crystal; space group; system; theory; calculated band gap E_g [eV]; measured
CrZr3N6; Cmc21; -; r2SCAN; 1.4; -
CuAl2; Fddd; -; r2SCAN; 0.0; CuAl2 (CuAl2 type, I4/mcm): band gap 0 eV (a metal, no gap)
Ga2AlS4; P-3m1; -; r2SCAN+rVV10; 1.9; -
TiSi2O6; C2/c; start: r²SCAN; GW (G0W0@r2SCAN); 6.3; -
SiSe2; P-4m2; -; HSE06+D3; 1.6; SiSe2 (phase not stated): band gap 2.4 eV
Ba9As2Se6; Cmcm; -; HSE06; 1.6; -
Ra2Ba2O(O2)3; P4/nmm; -; HSE06; 3.1; -
ThSiO4; I41/amd; -; HSE06; 6.9; -
Al4Si3O12; P-1; -; HSE06; 7.3; -
Cs2SiTe3; C2/m; -; HSE06; 1.8; -
NbPt3; I4/mmm; -; r2SCAN+rVV10; 0.0; -
Ti4Co2Ge3; Amm2; -; r2SCAN; 0.0; -
Cs2CuBi; Cmcm; -; HSE06; 1.3; -
Ti2TaNb2O7(PO4)3; P2/c; -; HSE06; 3.9; -
Rh2CuBi6; Cm; -; r2SCAN; 0.0; -
In4Hf9N6; P-6m2; -; r2SCAN; 0.0; -